DFT results

According to PET-OMat-S (machine-learned potential), a Cu atom occupying a Pd lattice site (CuPd) (site 3 of 3) in PtPd₅GeSi₂ in Amm2, #38 (sublattice concentration 1/20) has a substitution energy of 0.82 eV.
According to WC, an O atom occupying a N lattice site (ON) (next to 1 Al and 3 Ga) in ordered Ga₁.₅Al₀.₅NP in P3m1, #156 (sublattice concentration 1/8) (remark: doubtful: it includes the strain energy of another functional's geometry) has a substitution energy of -1.53 eV.
According to DFT-PBEsol, La substituting for Ba in Ba2NiOsO6 in Fm-3m (1 in 8) has a substitution energy of -1.71 eV.
According to DFT-HSE06, a Cd atom occupying a Li lattice site (CdLi) in LiNb₃O₈ in P2₁/m, #11 (sublattice concentration 1/4) (remark: doubtful: it includes the strain energy of another functional's geometry) has a substitution energy of 3.67 eV.
According to DFT-PBEsol, a Ge atom occupying a Ga lattice site (GeGa) in CsGaS₃ in P2₁/c, #14 (sublattice concentration 1/8) has a substitution energy of 1.87 eV.
At the DFT (LDA) level, a Pb atom occupying a Ga lattice site (PbGa) (site 1 of 6) in InGa₆P₇ in R3m, #160 (sublattice concentration 1/18) (remark: doubtful: it includes the strain energy of another functional's geometry) shows a substitution energy of 2.11 eV.
According to DFT (LDA), Pb substituting for Sn in LiScPdSn in F-43m (1 in 8) (remark: doubtful: it includes the strain energy of another functional's geometry) has a substitution energy of 0.75 eV.
At the DFT-r2SCAN level, a P atom occupying a Se lattice site (PSe) (site 4 of 4) in Mo₃ReSe₈ in Imm2, #44 (sublattice concentration 1/16) (remark: doubtful: it includes the strain energy of another functional's geometry) shows a substitution energy of -0.14 eV.
According to r2SCAN+rVV10+SOC, a Sn atom occupying a Si lattice site (SnSi) in BaAu₂SiSe₄ in I222, #23 (sublattice concentration 1/4) (remark: doubtful: it includes the strain energy of another functional's geometry) has a substitution energy of 0.37 eV.
At the AM05 level, Ru substituting for Fe in NbFeB4 in P6/mmm (1 in 4) shows a substitution energy of 1.05 eV.
According to DFT-r2SCAN, an Ag atom occupying an Ir lattice site (AgIr) (site 1 of 2) in RuIr₂Co in I4̄m2, #119 (sublattice concentration 1/16) (remark: doubtful: it includes the strain energy of another functional's geometry) has a substitution energy of 0.53 eV.
According to DFT-r2SCAN, a P atom occupying a S lattice site (PS) in Y₅Se₅S₂ in C2/m, #12 (sublattice concentration 1/6) has a substitution energy of 1.58 eV.
According to DFT-r2SCAN, P substituting for Se in Ta2CrS5Se in Cm (1 in 4) (remark: doubtful: it includes the strain energy of another functional's geometry) has a substitution energy of 1.47 eV.
According to DFT-r2SCAN, a Zn atom occupying a Ge lattice site (ZnGe) (site 1 of 2) in α-Ge₃N₄ (sublattice concentration 1/12) has a substitution energy of 3.76 eV.
According to DFT-r2SCAN, a Sn atom occupying an In lattice site (SnIn) (site 2 of 2) in Sc₁₂ZnIn₃ in P4/mmm, #123 (sublattice concentration 1/6) has a substitution energy of -0.47 eV.
According to DFT-PBEsol, an As atom occupying a S lattice site (AsS) (site 1 of 4) in Tl₃Cu₃Ta₂S₈ in P1, #1 (sublattice concentration 1/16) has a substitution energy of 2.09 eV.
According to SevenNet-l3i5 (machine-learned potential), a Zn atom occupying a Li lattice site (ZnLi) in Li₂Ba₂ZrS₅ in C2/m, #12 (sublattice concentration 1/6) has a substitution energy of 1.11 eV.
According to rev-vdW-DF2, a Ge atom occupying a Si lattice site (GeSi) (9-fold site) in LaPd₆Si₄ in P6̄m2, #187 (sublattice concentration 1/12) (remark: doubtful: it includes the strain energy of another functional's geometry) has a substitution energy of 0.45 eV.
At the DFT-r2SCAN level, a vanadium atom occupying a Mn lattice site in Cu2Sb-type MnAlGe in P4/nmm, #129 (sublattice concentration 1/8) shows a substitution energy of -0.24 eV.
According to DFT-PBEsol, an Au atom occupying a Sn lattice site (AuSn) in Sr₃Sn₂O₇ in Cmcm, #63 (sublattice concentration 1/4) (remark: doubtful: the cell's symmetry or starting geometry may have kept it from a lower structure) has a substitution energy of 5.98 eV.
At the PET-OMat-S+D3(BJ) (machine-learned potential) level, Zr substituting for Th in ThSnI6 in P-31c (1 in 4) shows a substitution energy of 1.55 eV.
According to r2SCAN+SOC, a Sb atom occupying a Si lattice site (SbSi) (site 5 of 7) in ordered Ge₀.₀₆₂₅Si₀.₉₃₇₅ in R3, #146 (sublattice concentration 1/30) has a substitution energy of 0.67 eV.
At the PET-OMAD-S (machine-learned potential) level, a Pb atom occupying a Cu lattice site (PbCu) in wurtzite-stannite MgCu₂SiS₄ (sublattice concentration 1/8) shows a substitution energy of 1.36 eV.
At the DFT-r2SCAN level, Pt substituting for Ni (6-fold site) in Ni2AuSe3 in P-3m1 (1 in 12) shows a substitution energy of -0.13 eV.